Calculated properties

[r2SCAN and r2SCAN+rVV10] YInS3 (Ama2): largest linear electro-optic coefficient = 4.28 pm/V, max. electro-optic FOM (n³r) = 55.6 pm/V, maximum electro-optic figure of merit n³r/ε (ε along the field) = 5.06 pm/V